Simulation summary

Task: estimate the r2SCAN meta-GGA result for Li₃Ir (Fm-3m).
Answer: density 6.80 g/cm³, energy above competing phases 271 meV/atom, cohesive energy 2.89 eV/atom and states at Fermi level 0.16 per eV per atom

Q: What does r²SCAN0 give for Ba₈Zr₇VO₂₄ (I4/mmm)?
A: The density is 6.29 g/cm³ and the energy above competing phases is 16 meV/atom.

Q: What does r²SCAN+U give for BiMnVO₅ (P-1)?
A: The density is 5.80 g/cm³ and the energy above competing phases is -20 meV/atom.

Q: What does r2SCAN meta-GGA give for Ca3Pd7B2 (R-3m)?
A: The density is 7.41 g/cm³, the energy above competing phases is 22 meV/atom, the cohesive energy is 4.60 eV/atom and the states at Fermi level is 0.19 per eV per atom.

Q: What does r2SCAN meta-GGA give for LaIr (P6₃/mmc)?
A: The density is 10.96 g/cm³, the energy above competing phases is -34 meV/atom, the cohesive energy is 6.33 eV/atom and the states at Fermi level is 0.35 per eV per atom.

Q: What does r2SCAN meta-GGA give for Mn₃Al₅ (I4/mmm)?
A: The density is 4.42 g/cm³, the energy above competing phases is -10 meV/atom, the cohesive energy is 3.74 eV/atom and the states at Fermi level is 0.29 per eV per atom.

As measured, LaSe (Fm-3m) has a cohesive energy of 1062 kJ/mol (extrapolated to 0 K from high temperature, Knudsen effusion mass spectrometry).
Q: What does r2SCAN meta-GGA give for B1 LaSe?
A: The density is 6.36 g/cm³, the energy above competing phases is -113 meV/atom, the cohesive energy is 5.49 eV/atom and the states at Fermi level is 0.63 per eV per atom.

Task: estimate the r2SCAN meta-GGA result for Fe3SnGe2 (P6/mmm).
Answer: density 7.62 g/cm³, energy above competing phases 95 meV/atom, cohesive energy 4.12 eV/atom and states at Fermi level 0.37 per eV per atom

Task: estimate the r2SCAN meta-GGA result for CdNi4O8 (R-3m).
Answer: density 5.22 g/cm³, energy above competing phases 4 meV/atom, cohesive energy 4.30 eV/atom and states at Fermi level 0.07 per eV per atom

Q: What does r²SCAN+rVV10 give for Sc8ZrN6 (R-3)?
A: The density is 4.19 g/cm³, the energy above competing phases is 31 meV/atom, the cohesive energy is 6.36 eV/atom and the states at Fermi level is 0.32 per eV per atom.

Q: What does r2SCAN meta-GGA give for Pt9Ga3B4 (P-62c)?
A: The density is 15.45 g/cm³, the energy above competing phases is -10 meV/atom, the cohesive energy is 5.71 eV/atom and the states at Fermi level is 0.28 per eV per atom.

Task: estimate the r2SCAN meta-GGA result for Pt2Ga (Pmma).
Answer: density 17.06 g/cm³, energy above competing phases -9 meV/atom, cohesive energy 5.31 eV/atom and states at Fermi level 0.15 per eV per atom

Task: estimate the r2SCAN meta-GGA result for Ni3Rh2 (Immm).
Answer: density 10.49 g/cm³, energy above competing phases 18 meV/atom, cohesive energy 4.95 eV/atom and states at Fermi level 0.95 per eV per atom

Task: estimate the r2SCAN meta-GGA result for Li₂Cd₂O₃ (C2/m).
Answer: density 5.74 g/cm³, energy above competing phases 53 meV/atom and cohesive energy 3.48 eV/atom

Experiment gives Ba2ZnSi2O7 (C2/c) a density of 4.75 g/cm³ (Eu-doped).
Task: estimate the r2SCAN meta-GGA result for Ba₂ZnSi₂O₇ (C2/c).
Answer: density 4.72 g/cm³, energy above competing phases -18 meV/atom and cohesive energy 5.90 eV/atom

Task: estimate the r²SCAN+rVV10 result for SrGa₂Te₂Se₂ (Cccm).
Answer: density 5.07 g/cm³, energy above competing phases 21 meV/atom and cohesive energy 3.67 eV/atom

When Mg2As2O7 (C2/m) is measured, the density is 4.004 g/cm³ (thortveitite type, X-ray density).
Q: What does r2SCAN meta-GGA give for thortveitite-type Mg₂As₂O₇ (C2/m)?
A: The density is 3.98 g/cm³, the energy above competing phases is 1 meV/atom and the cohesive energy is 4.66 eV/atom.

Task: estimate the r2SCAN meta-GGA result for baddeleyite-type NbON.
Answer: density 6.35 g/cm³, energy above competing phases -68 meV/atom and cohesive energy 6.68 eV/atom

Task: estimate the GGA-PBEsol result for MnIn₁₇Al₁₈P₃₆ (Pm).
Answer: density 3.69 g/cm³, energy above competing phases 43 meV/atom and states at Fermi level 0.06 per eV per atom

Task: estimate the r2SCAN meta-GGA result for YPdAg (Pmma).
Answer: density 7.82 g/cm³, energy above competing phases 87 meV/atom, cohesive energy 4.25 eV/atom and states at Fermi level 0.56 per eV per atom

Q: What does r2SCAN meta-GGA give for KGaTe₂ (I-42d)?
A: The density is 4.15 g/cm³, the energy above competing phases is 35 meV/atom and the cohesive energy is 2.87 eV/atom.

Task: estimate the r²SCAN+rVV10 result for La₃Cu₄Ge₄ (Immm).
Answer: density 7.26 g/cm³, cohesive energy 4.82 eV/atom and states at Fermi level 0.377 per eV per atom

Q: What does r2SCAN meta-GGA give for Ta₁₁RuSi₂₄ (C2)?
A: The density is 8.95 g/cm³, the energy above competing phases is 27 meV/atom, the cohesive energy is 6.16 eV/atom and the states at Fermi level is 0.22 per eV per atom.

Q: What does r2SCAN meta-GGA give for Ta₁₈MoGe₁₁ (P1) (non-spin-polarized)?
A: The density is 13.80 g/cm³, the cohesive energy is 6.66 eV/atom and the states at Fermi level is 0.45 per eV per atom.

Task: estimate the r2SCAN meta-GGA result for SrRhBi (P2₁/c).
Answer: density 7.99 g/cm³, energy above competing phases 44 meV/atom, cohesive energy 3.81 eV/atom and states at Fermi level 0.26 per eV per atom

Task: estimate the r2SCAN meta-GGA result for Mo₃Zn₃C (Fd-3m).
Answer: density 9.10 g/cm³, cohesive energy 4.25 eV/atom and states at Fermi level 0.118 per eV per atom

Task: estimate the r2SCAN meta-GGA result for Hf₂₀Ag₃AuSn₁₂ (P-31m).
Answer: density 12.14 g/cm³, energy above competing phases 21 meV/atom, cohesive energy 5.37 eV/atom and states at Fermi level 0.66 per eV per atom

Task: estimate the r2SCAN meta-GGA result for La₁₅YSi₂₄O₇₂ (P1).
Answer: density 4.12 g/cm³, energy above competing phases 43 meV/atom and cohesive energy 6.74 eV/atom

Q: What does r2SCAN meta-GGA give for Pr₂Ir₃Al₉ (Cmcm)?
A: The density is 7.59 g/cm³, the energy above competing phases is -114 meV/atom and the states at Fermi level is 0.33 per eV per atom.

Task: estimate the r²SCAN+rVV10 result for Sc₄SnS₂ (Cmcm).
Answer: density 4.23 g/cm³, energy above competing phases 23 meV/atom, cohesive energy 5.30 eV/atom and states at Fermi level 0.61 per eV per atom

Task: estimate the r2SCAN meta-GGA result for Hf₃MnN (Cmcm).
Answer: density 12.21 g/cm³, energy above competing phases 37 meV/atom, cohesive energy 6.27 eV/atom and states at Fermi level 0.66 per eV per atom

Task: estimate the r2SCAN meta-GGA result for KCu₃Se₂ (C2/m).
Answer: density 5.46 g/cm³, energy above competing phases 23 meV/atom and cohesive energy 3.45 eV/atom